Relaxed structures from a DFT study of Sn on P's site in GaP (F-43m)

They can include metastable forms and reference structures, such as a clean host or a free molecule. Learned potentials proposed many of the starting structures, and made any amorphous part.

A periodic cell (Ga108P107Sn, charge -1), relaxed in HSE06:
216
Lattice="0 0 16.3558 0 16.3559 0 -16.3559 0 0" pbc="T T T"
Ga -10.906 0.001 -0.001
Ga -8.179 2.726 -0.001
Ga -2.723 2.716 0.003
Ga -13.6 2.755 0.004
Ga 0.001 5.449 -0.001
Ga -5.452 5.453 -0.001
Ga -2.727 8.18 -0.001
Ga -5.482 10.874 0.004
Ga -0.003 10.914 0.002
Ga -13.64 13.633 0.002
Ga -8.175 13.629 -0.001
Ga -5.441 16.353 0.003
P -14.949 1.407 1.351
P -9.541 1.363 1.363
P -4.131 1.406 1.376
P -12.245 4.111 1.366
P -6.837 4.111 1.36
P -1.363 4.089 1.364
P -14.992 6.815 1.363
P -9.541 6.815 1.363
P -4.089 6.815 1.363
P -12.245 9.519 1.36
P -6.837 9.519 1.366
P -1.363 9.542 1.362
P -14.95 12.224 1.375
P -4.133 12.223 1.351
P -9.541 12.267 1.363
P -12.268 14.993 1.363
P -6.815 14.993 1.363
Sn -1.364 14.994 1.362
Ga -8.175 0.001 2.727
Ga -10.902 2.727 2.728
Ga -0.002 2.717 2.724
Ga -5.481 2.755 2.722
Ga -2.727 5.449 2.727
Ga -13.629 5.454 2.728
Ga -8.187 5.461 2.728
Ga -10.896 8.169 2.728
Ga -5.453 8.176 2.728
Ga 0.001 8.181 2.727
Ga -13.601 10.875 2.721
Ga -8.18 10.903 2.728
Ga -2.724 10.913 2.723
Ga -10.907 13.629 2.727
Ga -5.442 13.632 2.724
Ga -13.64 16.354 2.724
Ga -2.809 0.083 2.812
Ga -16.273 13.547 2.809
P -12.267 1.362 4.088
P -6.82 1.368 4.094
P -1.376 1.408 4.133
P -14.994 4.09 4.088
P -9.542 4.091 4.092
P -4.094 4.094 4.094
P -12.265 6.815 4.092
P -6.818 6.816 4.092
P -1.363 6.816 4.09
P -14.988 9.537 4.093
P -9.541 9.539 4.092
P -4.088 9.541 4.088
P -1.351 12.224 4.132
P -12.263 12.262 4.093
P -6.816 12.268 4.088
P -14.95 14.981 4.132
P -9.541 14.993 4.089
P -4.134 15.005 4.134
Ga -2.724 13.633 5.443
Ga -0.003 16.354 5.443
Ga -10.903 0.002 5.453
Ga -13.632 2.724 5.45
Ga -8.18 2.728 5.454
Ga -2.722 2.757 5.483
Ga -16.354 5.454 5.453
Ga -10.905 5.451 5.454
Ga -5.454 5.454 5.454
Ga -13.629 8.176 5.453
Ga -8.177 8.179 5.454
Ga -2.728 8.177 5.453
Ga -10.902 10.903 5.453
Ga -5.45 10.906 5.45
Ga -0.005 10.875 5.481
Ga -13.601 13.635 5.481
Ga -8.18 13.628 5.453
Ga -5.482 16.352 5.482
P -14.994 1.362 6.815
P -9.542 1.366 6.817
P -4.094 1.368 6.82
P -12.267 4.089 6.814
P -6.816 4.09 6.816
P -1.359 4.112 6.838
P -14.99 6.815 6.817
P -9.541 6.815 6.816
P -4.092 6.816 6.817
P -12.266 9.54 6.816
P -6.815 9.542 6.814
P -1.366 9.519 6.837
P -14.988 12.262 6.819
P -9.541 12.264 6.817
P -4.088 12.268 6.815
P -12.245 14.996 6.837
P -6.838 14.989 6.837
P -1.363 14.993 6.814
Ga -13.629 0.002 8.179
Ga -8.187 0.003 8.187
Ga -2.727 0.001 8.176
Ga -16.354 2.727 8.18
Ga -10.905 2.728 8.177
Ga -5.454 2.728 8.18
Ga -13.628 5.451 8.177
Ga -8.178 5.452 8.178
Ga -2.729 5.461 8.187
Ga -16.354 8.17 8.186
Ga -10.904 8.178 8.178
Ga -5.454 8.179 8.177
Ga -13.628 10.903 8.179
Ga -8.177 10.903 8.177
Ga -2.728 10.903 8.179
Ga -10.895 13.628 8.186
Ga -5.453 13.628 8.18
Ga 0.001 13.629 8.175
P -12.265 1.366 9.541
P -6.817 1.366 9.542
P -1.363 1.364 9.541
P -14.989 4.091 9.541
P -9.541 4.09 9.541
P -4.092 4.091 9.542
P -12.266 6.815 9.541
P -6.816 6.815 9.541
P -1.363 6.815 9.541
P -14.989 9.539 9.541
P -9.541 9.54 9.541
P -4.092 9.539 9.54
P -12.265 12.264 9.541
P -6.818 12.264 9.54
P -1.363 12.266 9.541
P -14.992 14.993 9.541
P -9.541 14.993 9.541
P -4.089 14.993 9.541
Ga -10.895 0.003 10.895
Ga -5.453 0.002 10.903
Ga 0.001 0.001 10.907
Ga -13.628 2.727 10.902
Ga -8.177 2.727 10.905
Ga -2.728 2.727 10.903
Ga -16.354 5.461 10.895
Ga -10.904 5.452 10.904
Ga -5.454 5.451 10.905
Ga -13.628 8.179 10.905
Ga -8.178 8.178 10.904
Ga -2.729 8.169 10.895
Ga -16.353 10.903 10.902
Ga -10.905 10.903 10.905
Ga -5.454 10.903 10.902
Ga -13.629 13.628 10.902
Ga -8.187 13.628 10.895
Ga -2.727 13.629 10.907
P -1.366 4.111 12.245
P -1.359 9.518 12.244
P -12.245 14.989 12.245
P -6.837 14.996 12.245
P -14.988 1.368 12.263
P -9.54 1.366 12.265
P -4.087 1.361 12.267
P -12.266 4.09 12.266
P -6.814 4.088 12.268
P -14.989 6.816 12.264
P -9.541 6.815 12.266
P -4.092 6.814 12.265
P -12.267 9.541 12.267
P -6.816 9.54 12.266
P -14.994 12.268 12.266
P -9.541 12.264 12.265
P -4.094 12.262 12.262
P -1.363 14.993 12.267
Ga -8.179 0.002 13.629
Ga -10.902 2.727 13.629
Ga -5.45 2.724 13.632
Ga -0.005 2.755 13.601
Ga -13.629 5.454 13.629
Ga -8.177 5.451 13.629
Ga -2.728 5.453 13.629
Ga -16.354 8.176 13.629
Ga -10.905 8.179 13.628
Ga -5.453 8.176 13.629
Ga -13.632 10.906 13.631
Ga -8.18 10.903 13.628
Ga -2.722 10.874 13.6
Ga -10.902 13.628 13.629
Ga -5.481 13.635 13.601
Ga -0.002 13.632 13.639
Ga -13.6 16.351 13.6
Ga -2.723 16.353 13.64
P -1.35 1.406 14.95
P -1.375 12.223 14.948
P -14.949 15.005 14.948
P -4.131 14.98 14.95
P -12.262 1.368 14.988
P -6.814 1.361 14.995
P -14.988 4.093 14.988
P -9.54 4.091 14.99
P -4.087 4.088 14.995
P -12.265 6.815 14.99
P -6.817 6.814 14.99
P -1.363 6.815 14.992
P -14.994 9.541 14.994
P -9.541 9.539 14.99
P -4.094 9.536 14.988
P -12.266 12.268 14.994
P -6.82 12.262 14.988
P -9.541 14.993 14.992
Ga -16.271 0.083 16.272
Ga -2.809 13.544 16.272
Ga -10.895 5.46 16.353
Ga -13.629 8.177 16.354
Ga -8.187 8.169 16.353
Ga -10.903 10.903 16.354

A periodic cell (Ga108P107Sn, net moment 1 μB), relaxed in HSE06:
216
Lattice="0 0 16.3558 0 16.3559 0 -16.3559 0 0" pbc="T T T"
Ga -10.899 0.003 0
Ga -13.626 2.72 0.006
Ga -16.348 5.434 0.015
Ga -10.902 5.454 0.002
Ga -13.626 8.178 0.004
Ga -8.217 8.22 0.003
Ga -2.74 8.194 0.015
Ga -16.354 10.911 0.005
Ga -10.914 10.916 0.003
Ga -5.458 10.91 0.006
Ga -13.616 13.622 0.004
Ga -8.177 13.634 0.001
Ga -2.723 13.632 0.003
Ga -16.316 16.316 0.004
Ga -2.591 2.633 0.092
Ga -5.526 5.613 0.084
P -4.07 1.331 1.395
P -14.984 1.356 1.37
P -9.53 1.371 1.355
P -12.265 4.09 1.364
P -6.828 4.109 1.379
P -1.309 4.078 1.422
P -14.99 6.816 1.365
P -9.546 6.822 1.367
P -4.092 6.879 1.428
P -12.267 9.545 1.366
P -1.359 9.548 1.367
P -6.822 9.551 1.37
P -14.987 12.268 1.367
P -9.542 12.272 1.364
P -4.088 12.27 1.364
P -12.26 14.994 1.364
P -6.809 15 1.357
P -1.355 14.985 1.37
Ga -8.173 0.005 2.721
Ga -10.899 2.726 2.723
Ga -5.441 2.734 2.715
Ga -13.626 5.452 2.729
Ga -8.193 5.457 2.743
Ga -2.725 5.45 2.729
Ga -10.907 8.182 2.73
Ga 0 8.178 2.729
Ga -13.629 10.904 2.73
Ga -8.182 10.912 2.729
Ga -2.725 10.911 2.731
Ga -16.351 13.626 2.731
Ga -10.902 13.633 2.727
Ga -5.453 13.634 2.725
Ga -13.622 16.353 2.729
Ga -16.317 2.722 2.766
Ga -5.457 8.223 2.769
Ga -2.722 16.33 2.752
P -12.26 1.362 4.088
P -6.809 1.369 4.082
P -1.355 1.356 4.097
P -14.968 4.092 4.113
P -9.552 4.089 4.099
P -4.087 4.091 4.091
P -12.268 6.819 4.092
P -6.82 6.823 4.096
P -1.361 6.816 4.093
P -14.993 9.541 4.091
P -9.543 9.545 4.09
P -4.084 9.569 4.115
P -12.266 12.268 4.089
P -6.817 12.273 4.089
P -1.358 12.267 4.094
P -14.988 14.992 4.09
P -9.538 14.997 4.085
P -4.089 14.976 4.105
Ga -10.902 -0.001 5.449
Ga -5.453 0.001 5.448
Ga -8.177 2.725 5.448
Ga -8.18 13.633 5.449
Ga -13.617 2.722 5.46
Ga -2.723 2.723 5.45
Ga -16.353 5.453 5.455
Ga -10.91 5.456 5.456
Ga -5.454 5.454 5.45
Ga -13.631 8.179 5.454
Ga -8.184 8.183 5.455
Ga -2.724 8.181 5.455
Ga -16.354 10.902 5.454
Ga -10.906 10.906 5.453
Ga -5.457 10.918 5.461
Ga -13.628 13.629 5.453
Ga -2.723 13.622 5.459
Ga -16.351 16.351 5.456
P -14.987 1.359 6.814
P -9.542 1.362 6.809
P -4.088 1.361 6.812
P -12.268 4.09 6.816
P -6.817 4.09 6.812
P -1.362 4.089 6.814
P -14.993 6.817 6.818
P -9.547 6.82 6.815
P -4.09 6.817 6.814
P -12.269 9.542 6.816
P -6.82 9.546 6.814
P -1.361 9.541 6.818
P -14.992 12.266 6.816
P -9.542 12.269 6.813
P -4.088 12.266 6.816
P -12.266 14.993 6.813
P -6.817 14.993 6.809
P -1.358 14.988 6.815
Ga -16.354 2.721 8.171
Ga -10.914 2.723 8.166
Ga -5.458 2.72 8.172
Ga -13.627 5.455 8.175
Ga -8.184 5.453 8.171
Ga -2.728 5.451 8.173
Ga -10.908 8.18 8.18
Ga -5.457 8.181 8.171
Ga 0 8.179 8.179
Ga -13.631 10.903 8.179
Ga -8.183 10.904 8.178
Ga -2.724 10.909 8.172
Ga -16.354 13.627 8.18
Ga -10.905 13.629 8.176
Ga -5.457 13.62 8.164
Ga -13.629 16.352 8.178
Ga -8.182 16.353 8.169
Ga -2.725 16.351 8.171
P -12.267 1.36 9.537
P -6.822 1.356 9.531
P -1.359 1.359 9.533
P -14.984 4.081 9.531
P -9.566 4.094 9.515
P -4.092 4.087 9.532
P -12.271 6.817 9.542
P -6.821 6.82 9.533
P -1.367 6.813 9.541
P -14.995 9.539 9.543
P -9.545 9.541 9.54
P -4.098 9.557 9.525
P -12.269 12.266 9.54
P -6.82 12.268 9.536
P -1.361 12.263 9.541
P -14.993 14.991 9.541
P -9.543 14.992 9.537
P -4.084 14.967 9.513
Ga -13.626 2.722 10.904
Ga -8.217 2.723 10.862
Ga -2.74 2.711 10.887
Ga -5.468 5.44 10.886
Ga -16.339 5.451 10.884
Ga -10.907 5.453 10.902
Ga -13.633 8.178 10.904
Ga -8.182 8.179 10.903
Ga -2.729 8.206 10.876
Ga -10.908 10.902 10.902
Ga -5.457 10.911 10.901
Ga 0.001 10.903 10.903
Ga -13.631 13.628 10.902
Ga -8.184 13.627 10.899
Ga -2.724 13.627 10.901
Ga -5.457 16.313 10.859
Ga -10.907 16.352 10.9
Ga 0 16.353 10.904
P -4.092 1.298 12.203
P -6.872 4.084 12.208
P -1.344 4.065 12.245
P -4.117 6.852 12.229
P -14.99 1.361 12.265
P -9.546 1.359 12.26
P -12.267 4.089 12.266
P -14.996 6.811 12.271
P -9.543 6.816 12.266
P -12.271 9.539 12.265
P -6.821 9.549 12.262
P -1.367 9.541 12.268
P -14.993 12.263 12.265
P -9.547 12.267 12.262
P -4.09 12.268 12.265
P -12.268 14.99 12.263
P -6.82 14.986 12.259
P -1.361 14.989 12.265
Ga -5.526 2.642 13.468
Ga -2.599 5.606 13.476
Ga -16.348 2.711 13.648
Ga -10.902 2.724 13.628
Ga -13.627 5.45 13.632
Ga -8.178 5.451 13.63
Ga -16.339 8.198 13.631
Ga -10.907 8.18 13.628
Ga -5.468 8.195 13.642
Ga -13.627 10.907 13.627
Ga -8.184 10.911 13.628
Ga -2.728 10.909 13.631
Ga -16.353 13.627 13.628
Ga -10.91 13.626 13.626
Ga -5.454 13.631 13.627
Ga -8.193 16.339 13.625
Ga -13.626 16.353 13.63
Ga -2.725 16.353 13.632
P -6.828 1.347 14.973
P -1.309 1.304 15.004
P -12.265 1.362 14.992
P -14.987 4.086 14.996
P -9.542 4.091 14.991
Sn -4.118 4.053 15.029
P -12.267 6.816 14.993
P -1.344 6.837 15.016
P -6.872 6.874 14.998
P -4.092 9.549 14.995
P -14.984 9.551 15.001
P -9.566 9.567 14.988
P -12.268 12.266 14.991
P -6.817 12.27 14.992
P -1.362 12.268 14.993
P -14.968 14.968 14.989
P -9.551 14.983 14.992
P -4.087 14.99 14.991
Ga -5.441 0.011 16.348
Ga -8.163 2.738 16.344

A periodic cell (Ga108P107Sn, charge +1, net moment 2 μB), relaxed in HSE06:
216
Lattice="0 0 16.3558 0 16.3559 0 -16.3559 0 0" pbc="T T T"
Ga -10.901 -0.001 0.001
Ga -13.627 8.177 0.002
Ga -2.725 8.176 0.001
Ga -16.346 10.895 0.021
Ga -10.903 10.901 0.002
Ga -13.62 13.62 0.021
P -4.151 1.425 1.337
P -14.972 1.382 1.376
P -9.543 1.365 1.362
P -12.258 4.098 1.369
P -6.839 4.113 1.353
P -1.365 4.101 1.361
P -14.99 6.815 1.364
P -9.54 6.814 1.362
P -4.091 6.817 1.362
P -12.242 9.516 1.362
P -6.824 9.532 1.369
P -1.359 9.533 1.366
P -14.936 12.21 1.382
P -4.108 12.246 1.376
P -9.541 12.264 1.364
P -12.259 14.989 1.366
P -6.827 14.995 1.361
Sn -1.332 14.962 1.394
Ga -8.187 0.003 2.729
Ga -10.903 2.725 2.729
Ga -0.005 2.746 2.721
Ga -5.498 2.772 2.732
Ga -13.628 5.456 2.729
Ga -8.188 5.462 2.73
Ga -2.729 5.461 2.729
Ga -16.348 8.174 2.734
Ga -10.892 8.166 2.732
Ga -5.451 8.177 2.729
Ga -13.586 10.86 2.74
Ga -8.182 10.902 2.729
Ga -2.705 10.895 2.735
Ga -10.9 13.622 2.734
Ga -5.472 13.635 2.721
Ga -13.62 16.335 2.735
Ga -2.904 0.177 2.835
Ga -16.226 13.501 2.855
P -12.267 1.361 4.089
P -6.82 1.366 4.088
P -1.35 1.381 4.109
P -14.991 4.09 4.09
P -9.542 4.089 4.09
P -4.092 4.094 4.088
P -12.262 6.81 4.093
P -6.815 6.816 4.09
P -1.362 6.815 4.091
P -14.982 9.528 4.1
P -9.536 9.536 4.093
P -4.087 9.542 4.089
P -1.344 12.21 4.145
P -12.253 12.256 4.1
P -6.816 12.265 4.091
P -14.936 14.974 4.146
P -9.541 14.992 4.091
P -4.107 14.98 4.109
Ga -10.903 -0.002 5.455
Ga -5.475 0.01 5.474
Ga -13.629 2.723 5.452
Ga -8.183 2.73 5.456
Ga -2.736 2.749 5.473
Ga -10.902 5.449 5.456
Ga -16.353 5.456 5.454
Ga -5.455 5.457 5.456
Ga -13.621 8.168 5.46
Ga -8.175 8.177 5.456
Ga -2.724 8.177 5.455
Ga -16.341 10.86 5.496
Ga -10.894 10.895 5.461
Ga -5.449 10.903 5.452
Ga -13.586 13.616 5.496
Ga -8.182 13.627 5.454
Ga -2.705 13.62 5.461
Ga -16.346 16.335 5.461
P -14.993 1.361 6.814
P -9.542 1.365 6.814
P -4.089 1.363 6.817
P -12.267 4.086 6.815
P -6.816 4.09 6.813
P -1.357 4.098 6.823
P -14.989 6.81 6.82
P -9.54 6.814 6.816
P -4.09 6.817 6.814
P -12.262 9.536 6.82
P -6.812 9.541 6.815
P -1.364 9.517 6.839
P -14.982 12.256 6.828
P -9.536 12.263 6.82
P -4.087 12.267 6.814
P -12.242 14.994 6.839
P -6.824 14.987 6.823
P -1.359 14.989 6.823
Ga -13.627 -0.002 8.179
Ga -8.184 0.005 8.18
Ga -2.725 -0.001 8.18
Ga -16.353 2.725 8.179
Ga -10.904 2.727 8.178
Ga -5.457 2.731 8.177
Ga -13.626 5.449 8.179
Ga -8.179 5.453 8.178
Ga -2.731 5.458 8.18
Ga -16.35 8.166 8.19
Ga -10.901 8.175 8.181
Ga -5.453 8.178 8.178
Ga -13.621 10.895 8.188
Ga -8.175 10.9 8.179
Ga -2.724 10.901 8.179
Ga -16.348 13.622 8.181
Ga -10.892 13.624 8.19
Ga -5.451 13.627 8.179
P -12.267 1.365 9.539
P -6.819 1.367 9.536
P -1.364 1.365 9.539
P -14.992 4.089 9.54
P -9.542 4.09 9.539
P -4.093 4.093 9.536
P -12.266 6.814 9.542
P -6.816 6.816 9.539
P -1.364 6.814 9.542
P -14.989 9.536 9.546
P -9.54 9.54 9.542
P -4.09 9.541 9.539
P -12.262 12.263 9.546
P -6.815 12.266 9.54
P -1.362 12.265 9.54
P -14.99 14.992 9.54
P -9.54 14.994 9.542
P -4.091 14.994 9.539
Ga -16.353 0.003 10.895
Ga -10.902 0.005 10.898
Ga -5.458 0.003 10.893
Ga -13.626 2.73 10.899
Ga -8.181 2.73 10.901
Ga -2.729 2.732 10.893
Ga -16.352 5.461 10.894
Ga -10.903 5.453 10.903
Ga -5.456 5.455 10.901
Ga -13.626 8.177 10.907
Ga -8.179 8.177 10.903
Ga -2.731 8.176 10.898
Ga -16.353 10.902 10.9
Ga -10.902 10.9 10.907
Ga -5.455 10.9 10.899
Ga -13.628 13.627 10.9
Ga -8.188 13.626 10.894
Ga -2.729 13.627 10.895
P -1.373 4.112 12.243
P -6.839 15.003 12.243
P -14.993 1.366 12.262
P -9.546 1.367 12.263
P -4.098 1.372 12.254
P -12.269 4.09 12.265
P -6.819 4.093 12.263
P -14.992 6.816 12.267
P -9.542 6.817 12.266
P -4.093 6.82 12.263
P -12.267 9.541 12.27
P -6.816 9.543 12.265
P -1.357 9.533 12.258
P -14.991 12.266 12.266
P -9.542 12.266 12.267
P -4.092 12.267 12.262
P -12.258 14.987 12.258
P -1.365 14.995 12.255
Ga -13.608 0.01 13.606
Ga -8.189 0.003 13.624
Ga -2.731 0.005 13.596
Ga -10.904 2.731 13.624
Ga -5.458 2.732 13.624
Ga -16.35 2.772 13.584
Ga -13.626 5.457 13.626
Ga -8.181 5.455 13.626
Ga -2.729 5.463 13.624
Ga -16.353 8.177 13.631
Ga -10.904 8.178 13.628
Ga -5.457 8.179 13.624
Ga -13.629 10.903 13.632
Ga -8.183 10.9 13.626
Ga -2.736 10.883 13.607
Ga -10.903 13.627 13.631
Ga -5.498 13.624 13.584
Ga -0.005 13.635 13.61
P -1.388 1.424 14.931
P -4.151 15.018 14.931
P -12.264 1.363 14.993
P -6.828 1.372 14.983
P -14.993 4.094 14.99
P -9.546 4.093 14.988
P -4.098 4.102 14.983
P -12.267 6.817 14.991
P -6.819 6.82 14.988
P -1.364 6.817 14.991
P -14.993 9.542 14.995
P -9.542 9.541 14.991
P -4.089 9.539 14.993
P -1.35 12.247 14.975
P -12.268 12.267 14.995
P -6.82 12.267 14.99
P -14.972 14.98 14.974
P -9.543 14.994 14.991
Ga -16.245 0.176 16.18
Ga -2.904 13.52 16.179
Ga -13.608 2.75 16.346
Ga -5.475 10.882 16.346
Ga -5.486 0.006 16.35
Ga -8.189 2.732 16.352
Ga -2.731 2.759 16.35
Ga -16.353 5.461 16.353
Ga -10.902 5.458 16.351
Ga -5.458 5.463 16.352
Ga -8.184 8.176 16.351
Ga -8.187 13.627 16.353

A periodic cell (Ga108P107Sn, net moment 1 μB), relaxed in HSE06:
216
Lattice="0 0 16.3558 0 16.3559 0 -16.3559 0 0" pbc="T T T"
Ga -5.453 -0.001 0.001
Ga -13.613 2.745 0.001
Ga -8.181 2.727 -0.001
Ga -2.742 2.743 0.012
Ga -5.458 5.459 -0.001
Ga -0.002 5.457 0.001
Ga -13.627 8.175 -0.001
Ga -10.9 10.9 0
Ga 0.001 10.901 0.002
Ga -13.622 13.615 0.018
Ga -10.902 16.353 0.002
P -4.102 12.251 1.343
P -14.975 1.384 1.387
P -9.541 1.363 1.364
P -4.146 1.422 1.368
P -12.258 4.098 1.371
P -6.841 4.114 1.359
P -1.367 4.097 1.366
P -14.992 6.816 1.364
P -9.543 6.814 1.362
P -4.092 6.817 1.362
P -12.242 9.516 1.36
P -6.826 9.53 1.363
P -1.362 9.538 1.361
P -14.94 12.208 1.374
P -9.539 12.266 1.362
P -12.262 14.989 1.366
P -6.817 14.995 1.361
Sn -1.393 14.957 1.399
Ga -8.177 0.002 2.728
Ga -10.9 2.725 2.73
Ga -0.014 2.742 2.741
Ga -5.492 2.767 2.729
Ga -13.628 5.458 2.731
Ga -8.188 5.464 2.73
Ga -2.732 5.458 2.732
Ga -16.354 8.179 2.729
Ga -10.891 8.17 2.73
Ga -5.451 8.181 2.727
Ga -13.591 10.863 2.731
Ga -8.174 10.907 2.726
Ga -2.715 10.914 2.718
Ga -10.9 13.624 2.732
Ga -5.437 13.642 2.714
Ga -13.622 16.337 2.741
Ga -2.801 0.161 2.81
Ga -16.221 13.537 2.819
P -12.265 1.364 4.092
P -6.821 1.369 4.093
P -14.989 4.096 4.094
P -9.542 4.092 4.092
P -4.097 4.098 4.096
P -12.261 6.815 4.093
P -6.817 6.82 4.09
P -1.363 6.817 4.091
P -14.986 9.533 4.096
P -9.535 9.541 4.09
P -4.084 9.548 4.083
P -1.344 12.234 4.121
P -12.259 12.259 4.096
P -6.805 12.274 4.081
P -14.939 14.981 4.148
P -9.539 14.993 4.09
P -4.102 15.013 4.105
P -1.367 1.426 4.154
Ga -5.448 10.908 5.447
Ga -8.174 13.629 5.449
Ga -2.715 13.637 5.442
Ga -10.9 0 5.455
Ga -5.468 0.004 5.469
Ga -13.63 2.726 5.455
Ga -8.182 2.729 5.456
Ga -2.731 2.77 5.495
Ga -10.904 5.451 5.456
Ga -5.457 5.46 5.455
Ga 0.001 5.458 5.457
Ga -13.625 8.174 5.457
Ga -8.176 8.181 5.454
Ga -2.727 8.181 5.451
Ga -16.352 10.877 5.478
Ga -10.896 10.9 5.455
Ga -13.591 13.625 5.492
Ga 0.001 16.354 5.455
P -14.992 1.364 6.819
P -9.543 1.366 6.818
P -4.095 1.37 6.822
P -12.267 4.088 6.817
P -6.818 4.093 6.816
P -1.359 4.116 6.842
P -14.988 6.814 6.82
P -9.54 6.816 6.815
P -4.092 6.82 6.815
P -12.262 9.539 6.816
P -6.812 9.545 6.811
P -1.364 9.524 6.832
P -14.986 12.26 6.823
P -9.535 12.266 6.814
P -4.084 12.273 6.808
P -12.242 14.996 6.84
P -6.826 14.993 6.825
P -1.362 14.994 6.818
Ga -13.627 0.001 8.181
Ga -8.185 0.003 8.182
Ga -2.729 0.002 8.176
Ga -10.906 2.727 8.18
Ga -5.459 2.73 8.181
Ga 0.001 2.728 8.181
Ga -13.629 5.45 8.181
Ga -8.18 5.453 8.179
Ga -2.731 5.466 8.188
Ga -16.353 8.17 8.186
Ga -10.903 8.176 8.179
Ga -5.455 8.18 8.175
Ga -13.625 10.898 8.182
Ga -8.176 10.902 8.175
Ga -2.727 10.904 8.174
Ga -16.354 13.627 8.176
Ga -10.891 13.626 8.186
Ga -5.452 13.629 8.174
P -12.268 1.364 9.545
P -6.821 1.367 9.541
P -1.365 1.364 9.54
P -14.991 4.088 9.545
P -9.543 4.09 9.542
P -4.095 4.094 9.54
P -12.266 6.813 9.542
P -6.817 6.816 9.539
P -1.362 6.813 9.542
P -14.988 9.536 9.542
P -9.54 9.54 9.54
P -4.092 9.54 9.535
P -12.261 12.263 9.54
P -6.817 12.266 9.536
P -1.363 12.265 9.538
P -14.992 14.992 9.54
P -9.543 14.994 9.542
P -4.092 14.993 9.538
Ga -10.902 0.002 10.901
Ga -5.458 0.001 10.897
Ga -0.002 -0.002 10.899
Ga -13.63 2.726 10.905
Ga -8.183 2.727 10.906
Ga -2.732 2.728 10.897
Ga -10.906 5.451 10.905
Ga -5.458 5.452 10.904
Ga 0.001 5.457 10.899
Ga -13.629 8.175 10.906
Ga -8.18 8.177 10.902
Ga -2.731 8.168 10.89
Ga -10.904 10.9 10.904
Ga -5.457 10.9 10.896
Ga 0.001 10.899 10.897
Ga -13.628 13.625 10.897
Ga -8.188 13.626 10.892
Ga -2.732 13.624 10.898
P -1.359 9.514 12.239
P -6.841 14.997 12.241
P -14.997 1.361 12.267
P -9.546 1.364 12.269
P -4.096 1.367 12.259
P -12.269 4.087 12.269
P -6.819 4.089 12.267
P -1.373 4.104 12.251
P -14.991 6.811 12.267
P -9.543 6.814 12.266
P -4.095 6.816 12.262
P -12.267 9.538 12.267
P -6.818 9.54 12.263
P -14.989 12.262 12.26
P -9.542 12.264 12.264
P -4.097 12.26 12.257
P -12.258 14.985 12.257
P -1.367 14.99 12.259
Ga -8.181 0.001 13.628
Ga -10.908 2.725 13.63
Ga -5.456 2.726 13.629
Ga -0.003 2.754 13.602
Ga -8.183 5.45 13.628
Ga -13.63 5.45 13.629
Ga -2.732 5.459 13.627
Ga -10.906 8.175 13.629
Ga -5.459 8.175 13.625
Ga 0.001 8.174 13.627
Ga -13.63 10.901 13.63
Ga -8.182 10.899 13.627
Ga -2.731 10.86 13.585
Ga -10.9 13.625 13.63
Ga -5.492 13.626 13.588
Ga -0.014 13.614 13.613
Ga -2.742 16.344 13.612
Ga -13.613 16.354 13.61
P -1.367 12.202 14.929
P -4.146 14.988 14.934
P -12.271 1.359 14.997
P -6.818 1.363 14.992
P -1.392 1.4 14.956
P -14.997 4.088 14.995
P -9.546 4.087 14.991
P -4.096 4.097 14.988
P -12.268 6.811 14.991
P -6.821 6.815 14.988
P -1.365 6.816 14.991
P -14.992 9.537 14.992
P -9.543 9.538 14.989
P -4.095 9.534 14.985
P -12.265 12.264 14.992
P -6.821 12.262 14.986
P -14.975 14.969 14.971
P -9.541 14.992 14.992
Ga -16.229 0.153 16.202
Ga -2.801 13.546 16.194
Ga -10.902 5.454 16.353
Ga -8.185 8.173 16.352
Ga -2.729 8.179 16.354
Ga -5.468 10.887 16.352
Ga -8.177 13.628 16.354
